First-principles data

Compound, Symmetry, Functional, Result
NdRu2Ir2B4, I41cd, r2SCAN+rVV10, current spin polarization P (majority minus minority) 0.0 %; root-mean-square Fermi speed ⟨v_F²⟩^(1/2) 2.43 10⁵ m/s; smallest principal value of the plasma frequency tensor 1.68 eV; resistivity × mean free path (ρλ) 23.4 10⁻¹⁶ Ω m²; resistivity times electron mean free path along the axis where the product is smallest 18.3 10⁻¹⁶ Ω m²; product of bulk resistivity and mean free path along the least favourable axis 52.7 10⁻¹⁶ Ω m²
Hf3Zr3CoTe2, P-62m, r2SCAN+rVV10, current spin polarization P (majority minus minority) 0.0 %; root-mean-square Fermi speed ⟨v_F²⟩^(1/2) 3.86 10⁵ m/s; smallest principal value of the plasma frequency tensor 1.57 eV; resistivity × mean free path (ρλ) 18.1 10⁻¹⁶ Ω m²; resistivity times electron mean free path along the axis where the product is smallest 7.2 10⁻¹⁶ Ω m²; product of bulk resistivity and mean free path along the least favourable axis 73.5 10⁻¹⁶ Ω m²
LuRhIr2B2, Cmmm, r2SCAN+rVV10, current spin polarization P (majority minus minority) 0.0 %; root-mean-square Fermi speed ⟨v_F²⟩^(1/2) 5.81 10⁵ m/s; smallest principal value of the plasma frequency tensor 2.97 eV; resistivity × mean free path (ρλ) 15.1 10⁻¹⁶ Ω m²; resistivity times electron mean free path along the axis where the product is smallest 7.8 10⁻¹⁶ Ω m²; product of bulk resistivity and mean free path along the least favourable axis 30.8 10⁻¹⁶ Ω m²
NiIr7, P-6m2, r2SCAN+rVV10, current spin polarization P (majority minus minority) 9 %; root-mean-square Fermi speed ⟨v_F²⟩^(1/2) 5.32 10⁵ m/s; smallest principal value of the plasma frequency tensor 5.34 eV; resistivity × mean free path (ρλ) 5.3 10⁻¹⁶ Ω m²; resistivity times electron mean free path along the axis where the product is smallest 4.4 10⁻¹⁶ Ω m²; product of bulk resistivity and mean free path along the least favourable axis 8.7 10⁻¹⁶ Ω m²
NbWO2Cl4, Cm, r2SCAN+rVV10, "current spin polarization P (majority minus minority) 0.0 %; root-mean-square Fermi speed ⟨v_F²⟩^(1/2) 5.56 10⁵ m/s; smallest principal value of the plasma frequency tensor 0.08 eV; resistivity × mean free path (ρλ) 39.2 10⁻¹⁶ Ω m²; resistivity times electron mean free path along the axis where the product is smallest 13.4 10⁻¹⁶ Ω m²; ω_p,max 4.62 eV"
Pd2InSb, Fm-3m, r2SCAN meta-GGA, current spin polarization P (majority minus minority) 0.0 %; smallest principal value of the plasma frequency tensor 5.73 eV; largest principal value of the plasma frequency tensor 5.73 eV; resistivity × mean free path (ρλ) 11.6 10⁻¹⁶ Ω m²; resistivity times electron mean free path along the axis where the product is smallest 11.6 10⁻¹⁶ Ω m²; product of bulk resistivity and mean free path along the least favourable axis 11.6 10⁻¹⁶ Ω m²
K2Rh3S6, P-31m, r2SCAN meta-GGA, current spin polarization P (majority minus minority) 0.0 %; smallest principal value of the plasma frequency tensor 1.24 eV; largest principal value of the plasma frequency tensor 1.71 eV; resistivity × mean free path (ρλ) 35.0 10⁻¹⁶ Ω m²; resistivity times electron mean free path along the axis where the product is smallest 30.7 10⁻¹⁶ Ω m²; product of bulk resistivity and mean free path along the least favourable axis 48.8 10⁻¹⁶ Ω m²
La3Y2Si3, P63/mcm, r2SCAN meta-GGA, current spin polarization P (majority minus minority) -6 %; smallest principal value of the plasma frequency tensor 1.86 eV; largest principal value of the plasma frequency tensor 2.19 eV; resistivity × mean free path (ρλ) 36.0 10⁻¹⁶ Ω m²; resistivity times electron mean free path along the axis where the product is smallest 29.7 10⁻¹⁶ Ω m²; product of bulk resistivity and mean free path along the least favourable axis 40.2 10⁻¹⁶ Ω m²
BaSrCu4Ga2, R-3m, r2SCAN+rVV10, current spin polarization P (majority minus minority) 0.0 %; root-mean-square Fermi speed ⟨v_F²⟩^(1/2) 7.59 10⁵ m/s; smallest principal value of the plasma frequency tensor 2.16 eV; resistivity × mean free path (ρλ) 14.5 10⁻¹⁶ Ω m²; resistivity times electron mean free path along the axis where the product is smallest 10.5 10⁻¹⁶ Ω m²; product of bulk resistivity and mean free path along the least favourable axis 56.9 10⁻¹⁶ Ω m²
Li5Pd2, P4/mbm, r2SCAN+rVV10, current spin polarization P (majority minus minority) 0.0 %; root-mean-square Fermi speed ⟨v_F²⟩^(1/2) 8.16 10⁵ m/s; smallest principal value of the plasma frequency tensor 3.56 eV; resistivity × mean free path (ρλ) 14.6 10⁻¹⁶ Ω m²; resistivity times electron mean free path along the axis where the product is smallest 7.4 10⁻¹⁶ Ω m²; product of bulk resistivity and mean free path along the least favourable axis 28.4 10⁻¹⁶ Ω m²
Cs6AgPb8, R-3, r2SCAN+rVV10, current spin polarization P (majority minus minority) 0.0 %; root-mean-square Fermi speed ⟨v_F²⟩^(1/2) 2.28 10⁵ m/s; smallest principal value of the plasma frequency tensor 0.35 eV; resistivity × mean free path (ρλ) 59.6 10⁻¹⁶ Ω m²; resistivity times electron mean free path along the axis where the product is smallest 21.2 10⁻¹⁶ Ω m²; product of bulk resistivity and mean free path along the least favourable axis 648.1 10⁻¹⁶ Ω m²
ThPtAl, P-62m, r2SCAN meta-GGA, current spin polarization P (majority minus minority) 0.0 %; smallest principal value of the plasma frequency tensor 2.32 eV; largest principal value of the plasma frequency tensor 3.39 eV; resistivity × mean free path (ρλ) 34.5 10⁻¹⁶ Ω m²; resistivity times electron mean free path along the axis where the product is smallest 23.7 10⁻¹⁶ Ω m²; product of bulk resistivity and mean free path along the least favourable axis 44.8 10⁻¹⁶ Ω m²